We ran r²SCAN on K<sub>2</sub>FeRuO<sub>6</sub> [R3m, rhombohedral] (-1.5% uniaxial strain along [0001], other dimensions held) and found that its mean distance to the nearest neighbour is 2.063 Å, its shortest distance from Fe to its first shell of neighbours is 1.876 Å and its longest distance from Fe to its first shell of neighbours is 1.878 Å.
When NbCrMo2C2N2 [P-3m1] (+3% uniaxial strain along [11-20], other dimensions held) is calculated with r²SCAN, the mean distance to the nearest neighbour is 2.147 Å, the shortest distance from N to its first shell of neighbours is 2.091 Å and the longest distance from N to its first shell of neighbours is 2.239 Å.
When cubic CsPbBr3 [Pm-3m] (+1% uniaxial strain along [110], other dimensions held) is calculated with r²SCAN, the mean distance to the nearest neighbour is 3.224 Å, the shortest distance from Cs to its first shell of neighbours is 4.203 Å and the longest distance from Cs to its first shell of neighbours is 4.245 Å.
When RbKLu<sub>2</sub>P<sub>2</sub>O [I4mm, tetragonal] (on the lattice of RbKSc2P2O) is calculated with r²SCAN, the mean distance to the nearest neighbour is 2.634 Å and the mean distance from the Lu site to its 2 nearest neighbours is 2.164 Å.
When Ni3Sn-type Ni<sub>3</sub>In (+4.5% biaxial strain in the (0001) plane, other dimensions held) is calculated with GGA-PBEsol, the mean distance to the nearest neighbour is 2.563 Å, the shortest distance from Ni to its first shell of neighbours is 2.516 Å and the longest distance from Ni to its first shell of neighbours is 2.987 Å.
We ran r²SCAN on LaZnAl [P6<sub>3</sub>mc, hexagonal] (+3.38% shear strain between [11-20] and [1-100]) and found that its mean distance to the nearest neighbour is 2.814 Å, its shortest distance from Zn to its first shell of neighbours is 2.661 Å and its longest distance from Zn to its first shell of neighbours is 2.758 Å.
When vacancy-ordered double perovskite Rb<sub>2</sub>SeBr<sub>6</sub> [Fm-3m, cubic] (+2.4% uniaxial strain along [111], other dimensions held) is calculated with HSE06, the mean distance to the nearest neighbour is 2.842 Å, the shortest distance from Rb to its first shell of neighbours is 3.804 Å and the longest distance from Rb to its first shell of neighbours is 3.884 Å.
We ran r²SCAN on TiAuNiGa [F-43m, cubic] (on the lattice of TiPdNiGa) and found that its mean distance to the nearest neighbour is 2.617 Å and its mean distance from the Au site to its 8 nearest neighbours is 2.617 Å.
When Cu<sub>2</sub>CdSnSe<sub>4</sub> [I-4, tetragonal] (on the lattice of Cu2ZnSnSe4) is calculated with r²SCAN, the mean distance to the nearest neighbour is 2.415 Å and the mean distance from the Cd site to its 4 nearest neighbours is 2.601 Å.
When InGaAl5P7 [R3m, #160] ((0001)-plane biaxial strain: +2%, cell clamped out of plane) is calculated with HSE06, the mean distance to the nearest neighbour is 2.395 Å, the shortest distance from P to its first shell of neighbours is 2.370 Å and the longest distance from P to its first shell of neighbours is 2.570 Å.
We ran GGA-PBEsol on LaPt<sub>2</sub>Ge<sub>2</sub> [I4/mmm, tetragonal] (on the lattice of UPt2Ge2) and found that its mean distance to the nearest neighbour is 2.600 Å and its mean distance from the La site to its 16 nearest neighbours is 3.239 Å.
We ran HSE06 on FrKMnF<sub>5</sub> [Pmmm, orthorhombic] (+5.4% shear strain between [001] and [100]) and found that its mean distance to the nearest neighbour is 2.177 Å, its shortest distance from Fr to its first shell of neighbours is 3.113 Å and its longest distance from Fr to its first shell of neighbours is 3.347 Å.
We ran r²SCAN on Nb<sub>3</sub>CoNi<sub>2</sub>Si<sub>3</sub> [P3m1, trigonal] (on the lattice of Hf3CoNi2Si3) and found that its mean distance to the nearest neighbour is 2.447 Å and its mean distance from the Nb site to its first shell of neighbours is 2.669 Å.
We ran GGA-PBEsol on MnSe [P6<sub>3</sub>/mmc, hexagonal] (spins 90° spiral) and found that its mean distance to the nearest neighbour is 2.589 Å.
When FePtNi<sub>14</sub> [Amm2, orthorhombic] (-2.25% biaxial strain in the (100) plane, other dimensions held) is calculated with GGA-PBEsol, the mean distance to the nearest neighbour is 2.412 Å, the shortest distance from Fe to its first shell of neighbours is 2.417 Å and the longest distance from Fe to its first shell of neighbours is 2.488 Å.
We ran r²SCAN+D3(BJ) on O [I4/mmm, tetragonal] (at 4 GPa, started as I4/mmm) (remark: doubtful) and found that its mean distance to the nearest neighbour is 1.218 Å and its shortest distance from O to another atom is 1.218 Å.
We ran r²SCAN on Ag<sub>2</sub>PdO<sub>2</sub> [Immm, orthorhombic] (+2% biaxial strain in the (010) plane, other dimensions held) and found that its mean distance to the nearest neighbour is 2.147 Å, its shortest distance from Ag to its first shell of neighbours is 2.280 Å and its longest distance from Ag to its first shell of neighbours is 2.280 Å.
We ran r²SCAN on SbVO4 [Cmc21] (on the lattice of SbNbO4) and found that its mean distance to the nearest neighbour is 1.820 Å and its mean distance from the V site to its 6 nearest neighbours is 2.030 Å.
When tetragonal scheelite BiVO<sub>4</sub> (-3% uniaxial strain along [001], other dimensions held) is calculated with HSE06, the mean distance to the nearest neighbour is 1.825 Å, the shortest distance from O to its first shell of neighbours is 1.706 Å and the longest distance from O to its first shell of neighbours is 1.706 Å.
When FeBiTe [P2<sub>1</sub>/c, monoclinic] (on the lattice of FeSbTe) is calculated with HSE06, the mean distance to the nearest neighbour is 2.493 Å and the mean distance from the Bi site to its 4 nearest neighbours is 2.701 Å.
When rock-salt YN (+2% uniaxial strain along [001], other dimensions held) is calculated with HSE06, the mean distance to the nearest neighbour is 2.441 Å, the shortest distance from Y to its first shell of neighbours is 2.441 Å and the longest distance from Y to its first shell of neighbours is 2.490 Å.
We ran HSE06 on AgIn<sub>2</sub>F<sub>7</sub> [R-3m, rhombohedral] (-2.25% uniaxial strain along [0001], other dimensions held) and found that its mean distance to the nearest neighbour is 2.171 Å, its shortest distance from Ag to its first shell of neighbours is 2.491 Å and its longest distance from Ag to its first shell of neighbours is 2.717 Å.
When NaLiBeGeSe4 [I-4] (+1% uniaxial strain along [001], other dimensions held) is calculated with HSE06, the mean distance to the nearest neighbour is 2.390 Å, the shortest distance from Se to its first shell of neighbours is 2.253 Å and the longest distance from Se to its first shell of neighbours is 2.836 Å.
When Fe<sub>3</sub>C [R-3c, rhombohedral] (spins up-up-down) is calculated with GGA-PBEsol, the mean distance to the nearest neighbour is 1.884 Å.
When Cu<sub>4</sub>In<sub>3</sub>Sn<sub>3</sub> [P3m1, trigonal] (on the lattice of Au4In3Sn3) is calculated with r²SCAN, the mean distance to the nearest neighbour is 2.740 Å and the mean distance from the Cu site to its 8 nearest neighbours is 2.853 Å.
We ran GGA-PBEsol on MnCoGe [Pnma] (+2.25% shear strain between [100] and [001]) and found that its mean distance to the nearest neighbour is 2.373 Å, its shortest distance from Co to its first shell of neighbours is 2.299 Å and its longest distance from Co to its first shell of neighbours is 2.342 Å.
When Ba<sub>6</sub>NiAu [P-31c, trigonal] (+0.75% shear strain between [1-100] and [0001]) is calculated with r²SCAN, the mean distance to the nearest neighbour is 3.138 Å, the shortest distance from Ni to its first shell of neighbours is 3.110 Å and the longest distance from Ni to its first shell of neighbours is 3.126 Å.
When VWGe<sub>4</sub> [C2/m, monoclinic] (-2.4% biaxial strain in the (100) plane, other dimensions held) is calculated with r²SCAN, the mean distance to the nearest neighbour is 2.612 Å, the shortest distance from V to its first shell of neighbours is 2.602 Å and the longest distance from V to its first shell of neighbours is 2.771 Å.
We ran HSE06+D3 on C16H24Br4CuN2 [C2] (on the lattice of C16H24Cl4CuN2) and found that its mean distance to the nearest neighbour is 1.227 Å and its mean distance from the Br site to its 3 nearest neighbours is 2.445 Å.
When GeO2 [Ama2] is calculated with r²SCAN (remark: doubtful: two programs disagree under PBEsol), the mean distance to the nearest neighbour is 1.746 Å.
When C<sub>3</sub>H<sub>5</sub>Br<sub>5</sub>NNb [Pna2<sub>1</sub>, orthorhombic] (on the lattice of C3H5Cl5NNb) is calculated with r²SCAN+D3(BJ), the mean distance to the nearest neighbour is 1.635 Å and the mean distance from the Br site to its first shell of neighbours is 2.472 Å.
We ran HSE06 on Ca<sub>2</sub>YRuO<sub>6</sub> [C2/m, monoclinic] (on the lattice of Ca2ScRuO6) and found that its mean distance to the nearest neighbour is 2.000 Å and its mean distance from the Y site to its 6 nearest neighbours is 2.156 Å.